First-principles data

crystal; symmetry; functional; average QTAIM atomic volume of Cu [Å^3]; average QTAIM atomic volume of Pd [Å^3]; average QTAIM atomic volume of Zr [Å^3]; average QTAIM atomic volume of F [Å^3]
CuPdZr2F11; No. 12; DFT (r2SCAN); 12.7; 16.1; 9.6; 15.1